molybdenum (Mo) [Im-3m, no. 229], Pt solute atom at the (110) surface, substitutional Pt on a mid-terrace top-layer Mo site of unreconstructed vicinal (5 4 -1), 11.5 Å wide terraces, one Pt every 8.1 Å along the [1-11] step direction by GGA-PBEsol => vertical distance above the unrelaxed terrace plane -0.11 Å, closest Pt-Mo contact 2.68 Å